First-principles data

PBEsol ΔSCF on r2SCAN+rVV10 geometries predicts that an O atom (in C2H7OSi; bonded to H and Si; accepting an H bond from O) of the adsorbed product of the step O-SiMe2(NMe2)* + H2O → O-SiMe2(OH)* + HNMe2 (earlier: SiMe2(NMe2)2 binds at O-H and loses NMe2 as HNMe2) on amorphous SiO2 with a surface OH density of 4.1 nm⁻² (surface coverage 0.69 nm⁻²) (remark: not checked against measurements; one small patch, and a learned potential made the glass; the surface is metastable, as it has a lower form; the product may have lower forms) has a ΔBE(O 1s) vs. gas-phase H2O (reference O bonded to 2 H) of -1.33 eV.